1. ZnEt2 adsorbed on bare InP(110), undissociated, 0.68 molecules/nm²: HSE06-D3//r2SCAN+rVV10 (remark: the same calculation in r2SCAN+rVV10 missed its lab check) adsorption energy (negative if bound) -1.28 eV
2. a (100) superlattice of rutile TiO2 and ZrO2, 2 and 1 cation planes in turn, stress-free, space group Pnn2, the ideal rutile cell's axes: r2SCAN+rVV10 (remark: this method missed its lab check; the rutile cell can't hold a distortion that may lower it; the cell is polar, so this may be a frozen ferroelectric's response; undoped rutile TiO2 comes out much too soft) soft-mode frequency along a 169 cm-1, soft-mode frequency along b 166 cm-1, soft-mode frequency along c 123 cm-1, soft-mode share of the ionic permittivity along a 0.11, soft-mode share of the ionic permittivity along b 0.23, soft-mode share of the ionic permittivity along c 0.11
3. excess carbon atom in a-Ti42Si8N50, averaged over supercells, no ZPE correction: DFT-r2SCAN (remark: not checked against measurements; the glass itself settled at a saddle, which makes this unsure; a site's energy may be too low, if the glass itself settled; for H in metallic glasses such barriers are mostly above the measured ones; a learned potential made the glass) activation energy of diffusion 3.42 eV
4. CH3OH_ad on N-term. ε-TaN(10-11): optB88-vdW//rev-vdW-DF2 (remark: the same calculation in rev-vdW-DF2 missed its lab check on binding energies) harmonic free energy of adsorption at 10 Pa (200 °C) -0.33 eV, harmonic free energy of adsorption at 10 Pa (300 °C) -0.09 eV, harmonic free energy of adsorption at 10 Pa (400 °C) 0.15 eV
5. amorphous Si2N2O (1.7 NH2/nm², 3.4 OH/nm², 3.4 NH/nm²), reaction O-[C3H9Si]* + MoCl5 → O-MoCl4* + [C3H9Si]Cl at a full inhibitor layer of (dimethylamino)trimethylsilane (bound by SiMe3(NMe2) + H* → SiC3H9* + C2H7N; 2.5 per nm²), less one molecule per cell,, 1.18 nm² slab cell, gas phase at 10 Pa: transition-state theory on r2SCAN+rVV10 (remark: not checked against measurements; its edge-sharing tetrahedra may be unusually reactive; one patch of a glass that a learned potential made; the slab has a lower form; with estimated vibrations) log10 of the net rate per site in s⁻¹, ignoring competing reactions (250 °C) -18.3, log10 of the net rate per site in s⁻¹, ignoring competing reactions (400 °C) -15.0, log10 of the net rate per site in s⁻¹, ignoring competing reactions (550 °C) -12.8
6. the reaction Me-amd* + H2O2* → HMe-amd* + OOH* on Cu(111), HMe-amd: N,N'-dimethylacetamidine, Me-amd: N,N'-dimethylacetamidinate: harmonic transition-state theory on r2SCAN+rVV10//rev-vdW-DF2 (remark: the same calculation in rev-vdW-DF2 missed its lab check on barriers; a lower minimum lies just before the saddle) log10 of the forward rate constant in s⁻¹ (200 °C, per site at unit coverages) 12.7, log10 of the forward rate constant in s⁻¹ (300 °C, per site at unit coverages) 12.3, log10 of the forward rate constant in s⁻¹ (400 °C, per site at unit coverages) 12.0
7. orthorhombic PtSi (space group Pnma, No. 62), vacancies created by randomly removing Pt atoms, concentration 6% on the platinum sublattice, 3.0 per 100 sites overall: r2SCAN on PBEsol geometries (remark: the perfect host distorts too) rough share of the projected density of states at the Fermi level (on Si) 24 %, rough share of the projected density of states at the Fermi level (on Pt) 76 %
8. tetragonal-phase ZrO2 with space group P42/nmc, polar-phase (101) in-plane lattice, ε_∥ = +3%, this phase in its lowest-energy epitaxial orientation: DFT (LDA) (remark: not checked against measurements; the tetragonal cell is distorted, and is tetragonal only on average) mean optical permittivity 5.48
9. CHCHCH* → C2H2* + CH* on Si-terminated tetragonal MoSi2(112): RPBE//rev-vdW-DF2 (remark: not checked against measurements; the surface itself rearranges) reaction energy (each species adsorbed separately) 0.01 eV
10. cubic Mo (space group Im-3m, No. 229), geometry optimized at the r²SCAN level: r2SCAN with spin–orbit coupling + Boltzmann transport with a constant mean free path (remark: the same calculation in r2SCAN missed its lab check; the mean Hall coefficient's sign depends on the scattering that is assumed) ordinary weak-field Hall coefficient at 295 K (negative if electron-like) -0.004 ×10⁻¹⁰ m³/C
11. wurtzite Al0.75Sc0.25N containing 8.33 at.% yttrium relative to total cations, fully relaxed, one Al32Sc12Y4N48 SQS, uniform switching through the layered hexagonal (P6_3/mmc) structure: HSE06 on r2SCAN+rVV10 geometries (remark: not checked against measurements) switching barrier 120.8 meV per formula unit
12. the Al adatom on Al/Rh-terminated CsCl-type RhAl(211), ideal cut: PBEsol + transition-state theory with r2SCAN vibrations (remark: the same calculation in r2SCAN missed its lab check on pure metals' adatoms; this ideal face wouldn't be stable in equilibrium) log10 of the defect's own diffusion coefficient in cm²/s at 300 °C (along [01-1]) -14.3
13. an O vacancy with added 2 F near the interface of amorphous SiO2 on amorphous InGaZnO4 (model 2), 0.4 Å into the amorphous SiO2 from interface 1: DFT-HSE06 (remark: one site in one model; shallow levels aren't counted) stable charge across the gap of amorphous InGaZnO4 0.00 e
14. β-Si3N4(0001) covered with NH2 (6.0 nm⁻²) and NH (6.0 nm⁻²), band of the N-H stretch of weakly hydrogen-bonded NH bonded to two Si (mixed with the N-H stretch of hydrogen-bonded NH bonded to two Si; one mode per cell) at the reacting site after the step Mo(CO)6 → Mo(CO)5* + CO, computational cell 1.5 nm² in area: rev-vdW-DF2 (remark: not checked against measurements; the product may have lower forms) infrared intensity (per cell, field normal to the surface) 6.9 km/mol
15. monoclinic InGaZnO4 (space group P2/m, No. 10), Al replacing Ga paired with a Zn monovacancy, Ga and Zn ordered in rows, charge -2, C1 symmetry, local vibrational mode: the only one found about its light atoms, mainly a stretch of O-Al: DFT-r2SCAN share of the mode's kinetic energy (on an O 1.77 Å from the defect's Al) 0.73, share of the mode's kinetic energy (on the defect's Al) 0.18
16. HF on the unpassivated (111) face of bixbyite-phase In2O3, undissociated, 0.56 molecules/nm²: RPA@PBEsol//r2SCAN+rVV10 (remark: not checked against measurements; at best metastable, as a reacted form is lower in r2SCAN+rVV10) adsorption energy (negative if bound) -0.20 eV
17. two-atom system of uncharged Pd and Pb in free space, lowest-energy electronic solution found, classical scattering integral over the repulsive part of the pair potential, Pd impact on Pb at rest, energy as E_lab: scalar-relativistic r2SCAN (remark: not checked against measurements) nuclear stopping cross section (at 151 eV) 390 eV Å², nuclear stopping cross section (at 454 eV) 771 eV Å², nuclear stopping cross section (at 1514 eV) 1480 eV Å², nuclear stopping cross section (at 4541 eV) 2490 eV Å²
18. a parallel bilayer of BN sliding from Ab Bc to Ab Ca stacking, at +1% biaxial strain, sites lettered from the bottom, anions in capitals: DFT (LDA) (remark: the same calculation in r2SCAN+rVV10 missed its lab check) width of a shear domain wall (Frenkel-Kontorova model) 6.40 nm
19. amorphous In-Ga-Zn oxide (In:Ga:Zn = 4:2:3), O atom (bonded to 1 Ga and 3 Zn; 3.22 Å from the defect) at an O vacancy (charge 0; the missing O was bonded to 1 In, 1 Ga and 1 Zn; nearest metals Ga at 1.5 Å, Zn at 1.6 Å, In at 2.1 Å, In at 3.2 Å and In at 3.4 Å): LAK on r2SCAN geometries (remark: such values missed their lab check; a learned potential made the glass; the sign means little, as η is near 1) quadrupole coupling C_Q of ¹⁷O 3.08 MHz
20. two-atom system of uncharged Mg and Sb in free space, spin-polarized (unrestricted), lowest state found: scalar-relativistic r2SCAN net number of unpaired spins (1.2 Å apart) 1, net number of unpaired spins (1.3 Å apart) 1, net number of unpaired spins (1.4 Å apart) 1, net number of unpaired spins (1.5 Å apart) 1, net number of unpaired spins (1.6 Å apart) 1, net number of unpaired spins (1.8 Å apart) 1
21. gaseous GeF3(NH2), name: aminotrifluorogermane: ωB97M-V//ωB97X-D3(BJ) N 2p share of the orbital emptied by vertical ionization 88 %, F 2p share of the orbital emptied by vertical ionization 5 %, root-mean-square radius of the orbital emptied by vertical ionization 1.2 Å
22. pristine tungsten (100) surface, one impact of a neutral 15 eV He atom, incidence: normal, impact parameters: 1.81 Å and 1.89 Å (two first-layer W atoms), slab temperature: 0 K, depth origin: topmost host atom, positive downward: r2SCAN molecular dynamics (remark: one trajectory, not a mean) distance from the projectile to its nearest atom (at 301.3 fs) 1.66 Å
23. an extra Mo atom in porous organosilicate glass (SiCOH) with two methyl groups to three Si, charge +1, mean over cells: DFT-r2SCAN (remark: the glass is a bond-switching model) Bader charge of Mo (at the start of migration) 1.49 e, net spin moment (at the start of migration) 3 μB, distance from Mo to its nearest atom (at the start of migration) 1.69 Å, strain energy of the glass (at the start of migration) 5.89 eV
24. an O vacancy in a stack of amorphous Al2O3 between TaN(001) electrodes with 4.8 more O per nm², 7.8 Å from the electrode's outer plane at interface 1, in the amorphous Al2O3, at a site bonded to 3 Al, 8.0×10¹³ per cm²: LAK (remark: one site in one model; includes a wider rearrangement of the stack; a lone defect's would differ; not checked against measurements) formation energy at the electrode's Fermi level (against O2 molecules) 6.34 eV, scavenging energy to move this site's O into the electrode (negative if favourable) (between the electrode's inner atoms) 4.88 eV, energy to move this site's O to the nearer interface (negative if favourable) 3.38 eV